## Ba2TeO5 (space group C2/c)
PBEsol results
remark: doubtful
mh* (harmonic average over directions): 3.133 m0

## Rb2PtC2 (space group P-3m1), in the K2PtC2 lattice
PBEsol results
remark: doubtful
mh* (harmonic average over directions): 0.327 m0

## YGe2SbTe5 (space group P3m1), P = 1 GPa
LDA results
mh* (harmonic average over directions): 0.124 m0

## ordered MoS0.5Se1.5 (space group P-6m2), biaxially strained by -0.75% in the (0001) plane
MS2 results
mh* (harmonic average over directions): 1.214 m0

## ordered NiCl1.5Br0.5 (space group C2/m), biaxially strained by +1% in the (001) plane
rev-vdW-DF2 results
mh* (harmonic average over directions): 1.095 m0
highest spin magnetic moment among all atomic sites: 1.428 μ_B
strain energy per atom: 1.124 meV atom⁻¹
avg. in-plane stress (+ = tension): 1.101 GPa

## InGa5N6 (space group P31m), biaxially strained by -1% in the (10-10) plane
PBEsol results
mh* (harmonic average over directions): 0.383 m0
strain energy per atom: 2.721 meV atom⁻¹
avg. in-plane stress (+ = tension): -3.526 GPa

## TiSiO4 (space group P2), -3.6% uniaxial strain along [010]
PBEsol+U results
remark: doubtful
mh* (harmonic average over directions): 2.198 m0

## MgScGaO4 (space group R3m), +4.5% axial strain along [0001] at fixed cross-section
PBE results
remark: doubtful
mh* (harmonic average over directions): 2.683 m0

## ordered WSe1.25Te0.75 (space group Cm), -0.75% uniaxial strain parallel to [001]
PBE+D3(BJ) results
mh* (harmonic average over directions): 1.052 m0
strain energy per atom: 0.640 meV atom⁻¹
tension-positive uniaxial stress: -1.277 GPa

## Pb3HfTi2O9 (space group Cmmm)
AM05 results
remark: doubtful
mh* (harmonic average over directions): 0.457 m0

## Ag2O3 (space group Fdd2)
PBE results
mh* (harmonic average over directions): 3.374 m0

## 8H-SiC (space group P63mc), -4.5% uniaxial strain along [0001], other dimensions held
GFN1-xTB (tight binding) results
mh* (harmonic average over directions): 0.755 m0
strain energy per atom: 33.99 meV atom⁻¹
tension-positive uniaxial stress: -22.07 GPa
experimental value: unstrained SiC (6H, P63mc): hole mass 1 m_e